DFT results

With r²SCAN on HSE06 geometries, we obtain for a Bi-on-Si substitution (BiSi) in α-quartz SiO2 (charge 0, spin 1/2, about C1 symmetry) a net spin on all the Bi atoms of 0.22 electrons, a net spin on all the O atoms of 0.77 electrons and a net spin on all the Si atoms of 0.01 electrons.
With DD-PBE0 on HSE06 geometries, we obtain for a Bi-on-In substitution (BiIn) in c-In2O3 (charge +1, spin 1/2, on the In site with 6 O at a mean 2.19 Å, about C2 symmetry) a net spin on all the Bi atoms of 0.19 electrons, a net spin on all the In atoms of 0.01 electrons and a net spin on all the O atoms of 0.80 electrons.
Calculations on Bi on Si's site next to a vacancy of Si in diamond cubic Si (Fd-3m) (charge 0, spin 1/2, about Cs symmetry) with PBEsol on HSE06 geometries (remark: the ground state is unsure; may be spin-contaminated) yield a net spin on all the Bi atoms of 0.01 electrons and a net spin on all the Si atoms of 0.99 electrons.